Calculated properties

BaSc2S3 in P-3m1, In substituting for Sc, 1 in 8 | LDA | mean density of states in a window of roughly ±0.4 eV centred on E_F: 0.442 states/eV per atom